r²SCAN run on Cs2YAgF6 [Fm-3m, #225], ε_biax = +1.5% in the (110) plane (remark: without LO-TO splitting) finished: highest zone-center phonon frequency = 488 cm⁻¹
PBE run on WO2F [P4/mmm, #123] finished: density of states within about 0.2 eV of the Fermi level = 0.309 states/eV per atom, mean Fermi velocity = 6.492 10⁵ m/s
r²SCAN run on RbCu2CoO3 [Pnma, #62] finished: largest spin moment on one atom = 2.810 μB
RPBE run on Ru2Co3Au3 [P4mm], +2% uniaxial strain along [100] finished: computed band gap = 0.00 eV
PBEsol run on NdMn2Si2 [I4/mmm, #139], under uniaxial strain of +1.5% in the [110] direction finished: net magnetic moment = 1.32 μB per atom [measured: unstrained NdMn2Si2 (ThCr2Si2 type, I4/mmm): saturation moment per atom = 1.03 μB (powder, 4.2 K, at 20 kOe, Faraday method)]
optB88-vdW run on L1₀-ordered AgAu finished: computed band gap = 0.00 eV
LAK run on Ba3In2O3Se3 [Imm2, #44] (remark: doubtful: it includes the strain energy of another functional's geometry) finished: formation energy = -1.84 eV per atom
PET-OMat-S (machine-learned potential) run on HfMoN2 [P-6m2, #187] finished: lowest optical phonon at the zone centre (negative if imaginary) = 125.1 cm⁻¹
PBE run on NiAuSi4 [P4/mmm, #123], pressure: 3 GPa (remark: doubtful) finished: density of states within about 0.2 eV of the Fermi level = 0.376 states/eV per atom
PBE run on Sc2InGaO6 [R3], -0.75% biaxial strain in the (10-10) plane finished: energy relative to the unstrained cell = 1.175 meV/atom, mean in-plane stress, positive in tension = -1.978 GPa
PET-OMat-S (machine-learned potential) run on Ag3Ni3Sn2 [Pmm2] (remark: without LO-TO splitting) finished: highest zone-center phonon frequency = 201 cm⁻¹
PBEsol run on PtNi3GeSi3 [Pm, #6], (001) in-plane biaxial strain of +1.5%, no out-of-plane cell relaxation finished: mean distance to the nearest neighbour = 2.322 Å, shortest distance from Pt to its first shell of neighbours = 2.381 Å, longest distance from Pt to its first shell of neighbours = 2.851 Å